First-principles data

[r2SCAN+rVV10] barium magnesium bismuth arsenide Ba2MgBiAs (Cmc21): absolute value of the nuclear quadrupole coupling constant of bismuth = 383 MHz, highest zero-field quadrupole resonance frequency of the Bi nuclei = 62.2 MHz, Vzz at the As nucleus = -7.61 ×10²¹ V/m², As quadrupolar asymmetry parameter ηQ = 0.69, absolute value of the nuclear quadrupole coupling constant of arsenic = 57.3 MHz, highest zero-field quadrupole resonance frequency of the As nuclei = 30.8 MHz
[DFT-r2SCAN] LaYGaGe (Amm2): absolute value of the nuclear quadrupole coupling constant of germanium = 23.6 MHz, highest zero-field quadrupole resonance frequency of the Ge nuclei = 3.62 MHz
[r2SCAN+rVV10] calcium gallium bismuth arsenide Ca2GaBiAs (P21/m): absolute value of the nuclear quadrupole coupling constant of bismuth = 363 MHz, highest zero-field quadrupole resonance frequency of the Bi nuclei = 60.2 MHz, Vzz at the As nucleus = 14.5 ×10²¹ V/m², As quadrupolar asymmetry parameter ηQ = 0.38, absolute value of the nuclear quadrupole coupling constant of arsenic = 109 MHz, highest zero-field quadrupole resonance frequency of the As nuclei = 55.7 MHz
[DFT-r2SCAN] Ta3GaN (Cmcm): absolute value of the nuclear quadrupole coupling constant of nitrogen = 1.01 MHz, highest zero-field quadrupole resonance frequency of the N nuclei = 0.956 MHz
[r2SCAN+U] AlMn2YSr2O7 (Ima2): absolute value of the nuclear quadrupole coupling constant of aluminum = 9.46 MHz, highest zero-field quadrupole resonance frequency of the Al nuclei = 2.84 MHz
[DFT-r2SCAN] copper molybdenum oxide Cu2MoO4 (Fddd): absolute value of the nuclear quadrupole coupling constant of molybdenum = 0.612 MHz, highest zero-field quadrupole resonance frequency of the Mo nuclei = 0.181 MHz, Vzz at the O nucleus = 4.14 ×10²¹ V/m², O quadrupolar asymmetry parameter ηQ = 0.24, absolute value of the nuclear quadrupole coupling constant of oxygen = 2.57 MHz, highest zero-field quadrupole resonance frequency of the O nuclei = 0.761 MHz
[DFT-r2SCAN] bismuth platinum oxide BiPt2O4 (I41/a): absolute value of the nuclear quadrupole coupling constant of oxygen = 4.18 MHz, highest zero-field quadrupole resonance frequency of the O nuclei = 1.15 MHz
[r2SCAN+U+rVV10] VCs2I5Cl (Cm): absolute value of the nuclear quadrupole coupling constant of vanadium = 6.36 MHz, highest zero-field quadrupole resonance frequency of the V nuclei = 1.30 MHz, Vzz at the Cl nucleus = 8.22 ×10²¹ V/m², Cl quadrupolar asymmetry parameter ηQ = 0.16, absolute value of the nuclear quadrupole coupling constant of chlorine = 16.2 MHz, highest zero-field quadrupole resonance frequency of the Cl nuclei = 8.15 MHz